DFT results

wurtzite aluminum nitride, aluminum-on-nitrogen antisite defect, charge +3, spin 1/2, about C1 symmetry, nucleus: Al with 2 N at 2.00 to 2.08 Å and 4 Al at 2.31 to 2.61 Å, part of the defect and with the most spin by r2SCAN on HSE06 geometries (remark: this charge is never the stable one; the isotropic part lacks core polarization) -> ²⁷Al isotropic hyperfine coupling constant 184 MHz, ²⁷Al dipolar hyperfine coupling b (A_∥ = a_iso + 2b) 54.4 MHz